Q: What does HSE06 give for the Sr_Hf-Y_Hf associate in polar orthorhombic HfO2 (space group Pca21, no. 29) (ground-state structure at each charge state q) (remark: the pair may not be bound; not checked against measurements)?
A: The variation in defect formation energy with Fermi level at the top of the valence band, charge state -3, isotropic volume change of -1.5% is 500 meV, the variation in defect formation energy with Fermi level at the top of the valence band, charge state -3, isotropic volume change of +1.5% is -474 meV, the formation energy at -2% (001) biaxial strain relative to the unstrained crystal, charge state -3, Fermi level at the valence band maximum is 755 meV, the formation energy at +2% (001) biaxial strain relative to the unstrained crystal, charge state -3, Fermi level at the valence band maximum is -782 meV, the strain-induced shift in formation energy for charge state q = -3 with EF at the valence band maximum, uniaxial stress along [100], ε = -1% is 58 meV and the strain-induced shift in formation energy for charge state q = -3 with EF at the valence band maximum, uniaxial stress along [100], ε = +1% is -54 meV.